Computed values

low-cristobalite SiO₂(101) (single-silanol coverage: 4.9 nm⁻²), band of the bend of OH bonded to Si (mixed with the motion of the slab's own bonds; Si-O stretch of OH bonded to Si; 2 modes per cell) at the reacting site before the step O-H* + Ru(EtCp)(dmpd) → O-Ru(EtCp)* + Hdmpd (dmpd = 2,4-dimethylpentadienyl), 1.6 nm² cell by DFT-PBEsol (remark: such values missed their lab check in r2SCAN+rVV10) -> harmonic wavenumber (intensity-weighted mean) 991 cm-1
H/Si(001)-(2×1), band of the bend of SiH bonded to three Si (2 modes per cell) at the reacting site before the step BH3(g) + H* → BH2* + H2(g) (at a surface Ge atom next to Si), 2.4 nm² cell by DFT-PBEsol -> harmonic wavenumber (intensity-weighted mean) 583 cm-1
β-Si₃N₄(0001) with 6.0 NH₂/nm² and 6.0 NH/nm², band of the scissor of SiH2 bonded to I and N (one mode per cell) at the reacting site after the step N-H* + SiH2I2 → N-SiH2I* + HI, 1.5 nm² cell by r2SCAN+rVV10 (remark: such values missed their lab check in r2SCAN+rVV10; the product may have lower forms) -> harmonic wavenumber 937 cm-1, harmonic wavenumber with D in place of H 671 cm-1
hydroxylated (1̄11) face of monoclinic-phase HfO₂ with singly coordinated OH at 2.3 nm⁻² and bridging OH at 2.3 nm⁻², band of the skeletal bend at Hf bonded to seven O (mixed with the symmetric Hf-O stretch of OH bonded to two Hf; skeletal bend at Hf bonded to two Cl and four O; 2 modes per cell) at the reacting site after the step O-HfCl3* + H2O → O-HfCl2(OH)* + HCl (earlier: HfCl4 binds at O-H and loses Cl as HCl), 1.3 nm² cell by rev-vdW-DF2 (remark: such values missed their lab check in r2SCAN+rVV10; the product may have lower forms; less sure, as it couples to atoms that were held) -> harmonic wavenumber (intensity-weighted mean) 497 cm-1
corundum (Al₂O₃), germanium-hydrogen pair (Ge_Al–Hᵢ), charge 0, C3 symmetry, local vibrational mode: the 2nd highest of 2, a bend or wag of H across its bond to Ge, 2-fold degenerate by PBEsol at r2SCAN's lattice -> harmonic wavenumber 1179 cm-1